First-principles data

cubic ScPt(110)/hexagonal InGaO<sub>3</sub>(10-12) by r2SCAN+rVV10 => shortest film–substrate distance 1.94 Å, interfacial dipole shift -1.74 eV
Fd-3m HfW2(110) on F-43m ZrCoBi(110) by r2SCAN+rVV10 => shortest film–substrate distance 2.26 Å, interfacial dipole shift -0.00213 eV
hexagonal Hf(0001)/cubic ZnS(110) by r2SCAN+rVV10 => shortest film–substrate distance 2.45 Å, interfacial dipole shift 0.516 eV
fcc Au(110)/cubic ZrO<sub>2</sub>(110) by r2SCAN+rVV10 => shortest film–substrate distance 2.29 Å, interfacial dipole shift 1.35 eV
tetragonal Ta<sub>2</sub>Si(101)/monoclinic HfO<sub>2</sub>(111) by r2SCAN+rVV10 => shortest film–substrate distance 1.97 Å, interfacial dipole shift 0.259 eV
hexagonal VB<sub>2</sub>(10-12)/cubic Li<sub>3</sub>Sb(100), lattice match 3 by r2SCAN+rVV10 => shortest film–substrate distance 2.17 Å, interfacial dipole shift 1.58 eV
P63/mmc Cr2AlC(0001) on P42/nmc HfO2(001), fit 2 by r2SCAN+rVV10 => shortest film–substrate distance 1.90 Å, interfacial dipole shift 0.0950 eV
orthorhombic Zn<sub>2</sub>SnO<sub>4</sub>(010) [spinel (110)]/SiO<sub>2</sub>(100) [I-42d] by r2SCAN+rVV10 => shortest film–substrate distance 1.61 Å
P6/mmm LaGa2(10-12) on Cm B4C(010) by r2SCAN+rVV10 => shortest film–substrate distance 2.07 Å, interfacial dipole shift -0.183 eV
trigonal HfTe<sub>2</sub>(0001)/rhombohedral Ga<sub>2</sub>O<sub>3</sub>(0001) by r2SCAN+rVV10 => shortest film–substrate distance 2.93 Å, interfacial dipole shift -0.823 eV
fcc Ag(100)/rock-salt LiF(100) by r2SCAN+rVV10 => shortest film–substrate distance 2.73 Å, interfacial dipole shift 1.15 eV
I41md NbAs(001) on P63mc ZnO(11-20) by r2SCAN+rVV10 => shortest film–substrate distance 2.21 Å, interfacial dipole shift -0.385 eV
orthorhombic TiSi(110)/cubic C(100) by r2SCAN+rVV10 => shortest film–substrate distance 1.86 Å, interfacial dipole shift -1.02 eV
orthorhombic Ni<sub>2</sub>Ge(100)/rhombohedral Al<sub>2</sub>O<sub>3</sub>(11-23) by r2SCAN+rVV10 => shortest film–substrate distance 2.04 Å, interfacial dipole shift 0.829 eV
monoclinic Pd<sub>5</sub>B<sub>2</sub>(100)/zinc-blende AlSb(110) by r2SCAN+rVV10 => shortest film–substrate distance 2.46 Å, interfacial dipole shift -0.222 eV
delafossite PtCoO<sub>2</sub>(0001)/post-perovskite CaPtO<sub>3</sub>(110) by r2SCAN+rVV10 => shortest film–substrate distance 1.94 Å, interfacial dipole shift -0.141 eV